Computed values

* otherwise H-terminated Si(110), band of the Si-Cl stretch of Cl bonded to Si (one mode per cell) at the reacting site before the step SiH2Cl* → SiH* + HCl(g) (at two bonded surface atoms (Ge-SiH2Cl and Ge-H)), 1.3 nm² cell: GGA-PBEsol (remark: not checked against measurements) absolute IR intensity A per cell (E-field perpendicular to the surface) 29 km/mol
* α-cristobalite SiO2(101) with a single-silanol density of 4.9 nm⁻², band of the C-C stretch of CH bonded to two C and Hf (the higher in wavenumber of 2 such; 2 modes per cell) at the reacting site before the step O-Hf(C5H5)(NMe2)2* → O-HfH(C5H5)(NMe2)* + MeN=CH2 (earlier: HfCp(NMe2)3 binds at O-H and loses NMe2 as HNMe2), 1.6 nm² cell: rev-vdW-DF2 (remark: not checked against measurements) absolute IR intensity A per cell (E-field perpendicular to the surface) 0.1 km/mol